Task: estimate the HSE06 (partly with r2SCAN force constants) + T-matrix and Boltzmann transport result for Sc on C's site in 4H-SiC [P63mc] (4H polytype, hexagonal (h) C site, charge +3, 2 unpaired electrons, Sc relaxed off the site, like an interstitial beside a vacancy, no free-carrier scattering, averaged over directions) (remark: the same calculation in r2SCAN missed its lab check on dopants that give free carriers; the defect's scattering is probably a little low; leaves out scattering by the defect's spin or reorientation; from a small supercell, whose images affect the defect strongly).
Answer: κ_L at room temperature with 1 × 10¹⁷ defects/cm³ 467 W/m·K, lattice thermal conductivity at room temperature for a defect concentration of 1 × 10¹⁸ cm⁻³ 434 W/m·K, lattice thermal conductivity at room temperature for a defect concentration of 1 × 10¹⁹ cm⁻³ 312 W/m·K and κ_L at room temperature with 1 × 10²⁰ defects/cm³ 149 W/m·K